DFT results

DD-r²SCANH with spin-orbit coupling predicts that NaScSe2 (Cmmm) has an energy by which the lowest direct gap exceeds the band gap with the DD-r2SCANH functional of 0.31 eV.
DD-r²SCANH with spin-orbit coupling gives ilmenite-type ZnGeO3 (R-3) an energy by which the lowest direct gap exceeds the band gap with the DD-r2SCANH functional of 0.19 eV.
DD-r²SCANH predicts that KLiSO4 (P31c) has an energy by which the lowest direct gap exceeds the band gap with the DD-r2SCANH functional of 0.00 eV.
DD-r²SCANH with spin-orbit coupling gives AgZrIO<sub>6</sub> (P312, no. 149) an energy by which the lowest direct gap exceeds the band gap with the DD-r2SCANH functional of 0.19 eV.
DD-r²SCANH predicts that KScSiO<sub>4</sub> (I-4, no. 82) has an energy by which the lowest direct gap exceeds the band gap with the DD-r2SCANH functional of 0.00 eV.
DD-r²SCANH with spin-orbit coupling gives RbBaBO<sub>3</sub> (C2/m, no. 12) an energy by which the lowest direct gap exceeds the band gap with the DD-r2SCANH functional of 0.05 eV.
DD-r²SCANH gives Be<sub>5</sub>(BF<sub>4</sub>)<sub>2</sub>F<sub>8</sub> (P-4, no. 81) an energy by which the lowest direct gap exceeds the band gap with the DD-r2SCANH functional of 0.00 eV.
DD-r²SCANH with spin-orbit coupling gives BaBe(PO4)F (Cc) an energy by which the lowest direct gap exceeds the band gap with the DD-r2SCANH functional of 0.25 eV.
DD-r²SCANH with spin-orbit coupling predicts that silver tetrachloroaurate (P2<sub>1</sub>/c, no. 14) has an energy by which the lowest direct gap exceeds the band gap with the DD-r2SCANH functional of 0.15 eV.
DD-r²SCANH with spin-orbit coupling gives CsNaCdO<sub>2</sub> (C2/c, no. 15) an energy by which the lowest direct gap exceeds the band gap with the DD-r2SCANH functional of 0.00 eV.
DD-r²SCANH with spin-orbit coupling predicts that Tl<sub>3</sub>CdSbO<sub>5</sub> (C2/m, no. 12) has an energy by which the lowest direct gap exceeds the band gap with the DD-r2SCANH functional of 0.29 eV.
DD-r²SCANH with spin-orbit coupling predicts that Li<sub>3</sub>Cu<sub>3</sub>V<sub>2</sub>O<sub>8</sub> (C2/c, no. 15) has an energy by which the lowest direct gap exceeds the band gap with the DD-r2SCANH functional of 0.06 eV.
DD-r²SCANH with spin-orbit coupling predicts that cesium tellurite (P321, no. 150) has an energy by which the lowest direct gap exceeds the band gap with the DD-r2SCANH functional of 0.17 eV.
DD-r²SCANH with spin-orbit coupling predicts that CsK<sub>2</sub>Sc(PO<sub>4</sub>)<sub>2</sub> (P-3m1, no. 164) has an energy by which the lowest direct gap exceeds the band gap with the DD-r2SCANH functional of 0.16 eV.
DD-r²SCANH with spin-orbit coupling predicts that silver tetrathiophosphate (I-43m, no. 217) has an energy by which the lowest direct gap exceeds the band gap with the DD-r2SCANH functional of 0.38 eV.
DD-r²SCANH with spin-orbit coupling gives RbP<sub>3</sub>O<sub>8</sub> (C2, no. 5) an energy by which the lowest direct gap exceeds the band gap with the DD-r2SCANH functional of 0.02 eV.
DD-r²SCANH with spin-orbit coupling gives TlYTe<sub>2</sub> (R-3m, no. 166) an energy by which the lowest direct gap exceeds the band gap with the DD-r2SCANH functional of 0.78 eV.
DD-r²SCANH gives LiPO3 (Cc) an energy by which the lowest direct gap exceeds the band gap with the DD-r2SCANH functional of 0.02 eV.
DD-r²SCANH with spin-orbit coupling gives cubic perovskite lanthanum aluminum oxide an energy by which the lowest direct gap exceeds the band gap with the DD-r2SCANH functional of 0.12 eV.
DD-r²SCANH with spin-orbit coupling gives matlockite lead fluorochloride an energy by which the lowest direct gap exceeds the band gap with the DD-r2SCANH functional of 0.06 eV.
DD-r²SCANH gives Na<sub>2</sub>S<sub>3</sub>O<sub>10</sub> (C2, no. 5) an energy by which the lowest direct gap exceeds the band gap with the DD-r2SCANH functional of 0.01 eV.
DD-r²SCANH with spin-orbit coupling predicts that CuAu<sub>3</sub>S<sub>2</sub> (P-1, no. 2) has an energy by which the lowest direct gap exceeds the band gap with the DD-r2SCANH functional of 0.05 eV.
DD-r²SCANH with spin-orbit coupling predicts that huntite-type YGa3(BO3)4 (R32) has an energy by which the lowest direct gap exceeds the band gap with the DD-r2SCANH functional of 0.28 eV.
DD-r²SCANH predicts that LiDFP (P4<sub>2</sub>mc, no. 105) has an energy by which the lowest direct gap exceeds the band gap with the DD-r2SCANH functional of 0.00 eV.